First-principles data

DFT (r2SCAN) run on 4H-SiC (space group P6₃mc, #186), Si on the C site next to C on the Si site, 4H polytype, 0 charge state, Si site with 4 C neighbors at 1.88–1.89 Å and C site with 4 Si neighbors at 1.88–1.90 Å (remark: such values missed their lab check) finished: ΔEB(C 1s) w.r.t. perfect bulk (initial-state approx., 1 atom, 0.9 Å from defect center) = 2.47 eV, initial-state C 1s BE shift vs. the perfect crystal (avg. of 3 atoms, 2.1 Å from defect center) = 0.83 eV